When the gas-phase dissociation MoCl4(NEtMe)⁺ → MoCl4 + NEtMe⁺ (rearranged) is calculated with ωB97M-V//ωB97X-D3(BJ) (remark: not checked against measurements; the ion is at best metastable), the D(0 K) is -1.60 eV. When the gas-phase dissociative electron attachment e⁻ + CoCl2(OMe2) → CoCl(OMe2)⁻ (as loosely held pieces) + Cl is calculated with ωB97M-V//ωB97X-D3(BJ) (remark: not checked against measurements), the thermochemical threshold at 0 K is 3.44 eV. We ran scalar-relativistic LDA on a neutral Sc atom interacting with a neutral Ir atom in vacuum (zero of energy at infinitely separated atoms, lowest electronic state obtained) (remark: not checked against measurements; lacks spin-orbit coupling, which matters here) and found that its interatomic potential energy U(r) at r = 1.6 Å is -3.347 eV and its interatomic potential energy U(r) at r = 1.8 Å is -7.309 eV. We ran hybrid DFT (HSE06) on the Tc interstitial in elemental silicon (Si) (most stable configuration of each charge state) and found that its ΔE^f (q = +1, EF = Ev, hydrostatic, ΔV/V0 = -1.5%) is 21 meV, its ΔE^f (q = +1, EF = Ev, hydrostatic, ΔV/V0 = +1.5%) is -17 meV, its formation energy shift for q = +1 at EF = EV under -2% in-plane biaxial strain on (001), energetically preferred orientation is 134 meV, its formation energy shift for q = +1 at EF = EV under +2% in-plane biaxial strain on (001), energetically preferred orientation is 145 meV, its formation enthalpy change of the defect in charge state +1 with uniaxial loading along [110] to -1% strain, preferred orientation, Fermi energy at the valence-band edge is 80 meV and its formation enthalpy change of the defect in charge state +1 with uniaxial loading along [110] to +1% strain, preferred orientation, Fermi energy at the valence-band edge is 31 meV.